Simulation summary

At the r2SCAN + SOC level, ordered PtTe0.5Se1.5 in C2/m (remark: The undoped crystal's own electrons and holes change the coefficient by 10 μV/K or more up to 10²⁰ per cm³ at 300 K, up to 10²⁰ at 600 K and up to 10²¹ at 900 K, and the second set's often at heavier doping and lower temperature too. Those values, of which some even have their sign reversed, hang on the gap, and on giving electrons and holes the same relaxation time. r2SCAN usually makes a gap too narrow. HSE06 gives these bands a gap of 0.30 eV) shows a relaxation-time-normalized electrical conductivity of the undoped crystal along its most conductive axis at 300 K of 1.0 ×10¹⁸ per Ω m s, a relaxation-time-normalized electrical conductivity of the undoped crystal along its most conductive axis at 600 K of 5.5 ×10¹⁸ per Ω m s, a relaxation-time-normalized electrical conductivity of the undoped crystal along its most conductive axis at 900 K of 12 ×10¹⁸ per Ω m s, a second-largest eigenvalue of the σ/τ tensor at zero doping and 300 K of 0.83 ×10¹⁸ per Ω m s, a second-largest eigenvalue of the σ/τ tensor at zero doping and 600 K of 4.7 ×10¹⁸ per Ω m s and a second-largest eigenvalue of the σ/τ tensor at zero doping and 900 K of 11 ×10¹⁸ per Ω m s.
At the HSE06 + SOC level, InSnTe in R-3m shows a relaxation-time-normalized electrical conductivity of the undoped crystal parallel to the a axis at 300 K of 0.0073 ×10¹⁸ per Ω m s, a relaxation-time-normalized electrical conductivity of the undoped crystal parallel to the a axis at 600 K of 0.16 ×10¹⁸ per Ω m s, a relaxation-time-normalized electrical conductivity of the undoped crystal parallel to the a axis at 900 K of 0.60 ×10¹⁸ per Ω m s, an intrinsic electrical conductivity in the c direction divided by the relaxation time at 300 K of 0.024 ×10¹⁸ per Ω m s, an intrinsic electrical conductivity in the c direction divided by the relaxation time at 600 K of 0.39 ×10¹⁸ per Ω m s and an intrinsic electrical conductivity in the c direction divided by the relaxation time at 900 K of 1.2 ×10¹⁸ per Ω m s.
According to r2SCAN + SOC, AgCuIn2Se4 in I-42m (remark: The undoped crystal's own electrons and holes change the coefficient by 10 μV/K or more up to 10¹⁹ per cm³ at 300 K, up to 10²⁰ at 600 K and up to 10²⁰ at 900 K, and the second set's often at heavier doping and lower temperature too. Those values, of which some even have their sign reversed, hang on the gap, and on giving electrons and holes the same relaxation time. r2SCAN usually makes a gap too narrow. HSE06 gives these bands a gap of 0.59 eV) has an electrical conductivity per relaxation time σ/τ of the undoped material at 300 K of 0.46 ×10¹⁸ per Ω m s, an electrical conductivity per relaxation time σ/τ of the undoped material at 600 K of 1.4 ×10¹⁸ per Ω m s and an electrical conductivity per relaxation time σ/τ of the undoped material at 900 K of 2.9 ×10¹⁸ per Ω m s.
At the r2SCAN + SOC level, WGe2 in I4/mmm (remark: The undoped crystal's own electrons and holes change the coefficient by 10 μV/K or more up to 10²¹ per cm³ at 300 K, up to 10²¹ at 600 K and up to 10²¹ at 900 K, and the second set's often at heavier doping and lower temperature too. Those values, of which some even have their sign reversed, hang on the overlap, and on giving electrons and holes the same relaxation time. HSE06 gives these bands no gap) shows an electrical conductivity per relaxation time σ/τ of the undoped material at 300 K of 160 ×10¹⁸ per Ω m s, an electrical conductivity per relaxation time σ/τ of the undoped material at 600 K of 180 ×10¹⁸ per Ω m s and an electrical conductivity per relaxation time σ/τ of the undoped material at 900 K of 200 ×10¹⁸ per Ω m s.
According to r2SCAN + SOC, SrIr2Ge2 in I4/mmm (remark: The undoped crystal's own electrons and holes change the coefficient by 10 μV/K or more up to 10²¹ per cm³ at 300 K, up to 10²¹ at 600 K and up to 10²¹ at 900 K, and the second set's often at heavier doping and lower temperature too. Those values, of which some even have their sign reversed, hang on the overlap, and on giving electrons and holes the same relaxation time. HSE06 gives these bands no gap) has a relaxation-time-normalized electrical conductivity of the undoped crystal parallel to the a axis at 300 K of 240 ×10¹⁸ per Ω m s, a relaxation-time-normalized electrical conductivity of the undoped crystal parallel to the a axis at 600 K of 230 ×10¹⁸ per Ω m s, a relaxation-time-normalized electrical conductivity of the undoped crystal parallel to the a axis at 900 K of 230 ×10¹⁸ per Ω m s, an intrinsic electrical conductivity in the c direction divided by the relaxation time at 300 K of 460 ×10¹⁸ per Ω m s, an intrinsic electrical conductivity in the c direction divided by the relaxation time at 600 K of 460 ×10¹⁸ per Ω m s and an intrinsic electrical conductivity in the c direction divided by the relaxation time at 900 K of 460 ×10¹⁸ per Ω m s.
At the HSE06 + SOC level, Bi2Sn2Se5 in P-3m1 shows an electrical conductivity per relaxation time σ/τ of the undoped material at 300 K of 0.11 ×10¹⁸ per Ω m s, an electrical conductivity per relaxation time σ/τ of the undoped material at 600 K of 1.2 ×10¹⁸ per Ω m s and an electrical conductivity per relaxation time σ/τ of the undoped material at 900 K of 3.3 ×10¹⁸ per Ω m s.
According to r2SCAN + SOC, Ca2Zn2As3 in C2/m (remark: The undoped crystal's own electrons and holes change the coefficient by 10 μV/K or more up to 10¹⁸ per cm³ at 600 K and up to 10¹⁹ at 900 K, and the second set's often at heavier doping and lower temperature too. Those values hang on the gap, and on giving electrons and holes the same relaxation time. r2SCAN usually makes a gap too narrow. HSE06 gives these bands a gap of 0.80 eV) has a lowest principal conductivity over scattering time at 300 K without doping of 4.7e-05 ×10¹⁸ per Ω m s, a lowest principal conductivity over scattering time at 600 K without doping of 0.014 ×10¹⁸ per Ω m s and a lowest principal conductivity over scattering time at 900 K without doping of 0.10 ×10¹⁸ per Ω m s.
According to HSE06 + SOC, Ca5Ga2Sb6 in Pbam has an electrical conductivity per relaxation time σ/τ of the undoped material at 300 K of 0.0096 ×10¹⁸ per Ω m s, an electrical conductivity per relaxation time σ/τ of the undoped material at 600 K of 0.48 ×10¹⁸ per Ω m s and an electrical conductivity per relaxation time σ/τ of the undoped material at 900 K of 2.0 ×10¹⁸ per Ω m s.
At the HSE06 + SOC level, Ag2CuPO4 in P1 shows a relaxation-time-normalized electrical conductivity of the undoped crystal along its most conductive axis at 900 K of 0.00077 ×10¹⁸ per Ω m s, a second-largest eigenvalue of the σ/τ tensor at zero doping and 900 K of 0.00042 ×10¹⁸ per Ω m s and a lowest principal conductivity over scattering time at 900 K without doping of 0.00028 ×10¹⁸ per Ω m s.
According to HSE06 + SOC, beta-BaCu4S3 has an electrical conductivity per relaxation time σ/τ of the undoped material at 600 K of 0.00070 ×10¹⁸ per Ω m s and an electrical conductivity per relaxation time σ/τ of the undoped material at 900 K of 0.022 ×10¹⁸ per Ω m s.
At the r2SCAN + SOC level, La5YN6 in C2/m (remark: The undoped crystal's own electrons and holes change the coefficient by 10 μV/K or more up to 10¹⁸ per cm³ at 300 K, up to 10²⁰ at 600 K and up to 10²⁰ at 900 K, and the second set's often at heavier doping and lower temperature too. Those values, of which some even have their sign reversed, hang on the gap, and on giving electrons and holes the same relaxation time. r2SCAN usually makes a gap too narrow. HSE06 gives these bands a gap of 0.74 eV) shows a lowest principal conductivity over scattering time at 300 K without doping of 0.028 ×10¹⁸ per Ω m s, a lowest principal conductivity over scattering time at 600 K without doping of 0.90 ×10¹⁸ per Ω m s and a lowest principal conductivity over scattering time at 900 K without doping of 3.8 ×10¹⁸ per Ω m s.
According to r2SCAN + SOC, Sb2S3 in R-3m (remark: The undoped crystal's own electrons and holes change the coefficient by 10 μV/K or more up to 10¹⁸ per cm³ at 600 K and up to 10¹⁹ at 900 K, and the second set's often at heavier doping and lower temperature too. Those values hang on the gap, and on giving electrons and holes the same relaxation time. r2SCAN usually makes a gap too narrow. HSE06 gives these bands a gap of 0.70 eV) has an electrical conductivity per relaxation time σ/τ of the undoped material at 300 K of 0.00015 ×10¹⁸ per Ω m s, an electrical conductivity per relaxation time σ/τ of the undoped material at 600 K of 0.055 ×10¹⁸ per Ω m s and an electrical conductivity per relaxation time σ/τ of the undoped material at 900 K of 0.53 ×10¹⁸ per Ω m s.
At the r2SCAN + SOC level, UN2 in Fm-3m (remark: The undoped crystal's own electrons and holes change the coefficient by 10 μV/K or more up to 10¹⁸ per cm³ at 600 K and up to 10²⁰ at 900 K, and the second set's often at heavier doping and lower temperature too. Those values hang on the gap, and on giving electrons and holes the same relaxation time. r2SCAN usually makes a gap too narrow. HSE06 gives these bands a gap of 1.35 eV) shows an electrical conductivity per relaxation time σ/τ of the undoped material at 600 K of 0.031 ×10¹⁸ per Ω m s and an electrical conductivity per relaxation time σ/τ of the undoped material at 900 K of 0.61 ×10¹⁸ per Ω m s.
At the r2SCAN + SOC level, AgScSe2 in P-3m1 (remark: The undoped crystal's own electrons and holes change the coefficient by 10 μV/K or more up to 10¹⁸ per cm³ at 900 K, and the second set's often at heavier doping and lower temperature too. Those values hang on the gap, and on giving electrons and holes the same relaxation time. r2SCAN usually makes a gap too narrow. HSE06 gives these bands a gap of 1.38 eV) shows an electrical conductivity per relaxation time σ/τ of the undoped material at 600 K of 0.0013 ×10¹⁸ per Ω m s and an electrical conductivity per relaxation time σ/τ of the undoped material at 900 K of 0.045 ×10¹⁸ per Ω m s.
According to HSE06 hybrid DFT, NdRh3C in Pm-3m has an electrical conductivity per relaxation time σ/τ of the undoped material at 300 K of 160 ×10¹⁸ per Ω m s, an electrical conductivity per relaxation time σ/τ of the undoped material at 600 K of 160 ×10¹⁸ per Ω m s and an electrical conductivity per relaxation time σ/τ of the undoped material at 900 K of 160 ×10¹⁸ per Ω m s.
According to r2SCAN + SOC, BiSb3Te6 in R-3m (remark: The undoped crystal's own electrons and holes change the coefficient by 10 μV/K or more up to 10¹⁸ per cm³ at 300 K, up to 10¹⁹ at 600 K and up to 10²⁰ at 900 K, and the second set's often at heavier doping and lower temperature too. Those values hang on the gap, and on giving electrons and holes the same relaxation time. r2SCAN usually makes a gap too narrow. HSE06 gives these bands a gap of 0.14 eV) has a relaxation-time-normalized electrical conductivity of the undoped crystal parallel to the a axis at 300 K of 0.46 ×10¹⁸ per Ω m s, a relaxation-time-normalized electrical conductivity of the undoped crystal parallel to the a axis at 600 K of 3.9 ×10¹⁸ per Ω m s, a relaxation-time-normalized electrical conductivity of the undoped crystal parallel to the a axis at 900 K of 8.9 ×10¹⁸ per Ω m s, an intrinsic electrical conductivity in the c direction divided by the relaxation time at 300 K of 0.14 ×10¹⁸ per Ω m s and an intrinsic electrical conductivity in the c direction divided by the relaxation time at 900 K of 2.9 ×10¹⁸ per Ω m s.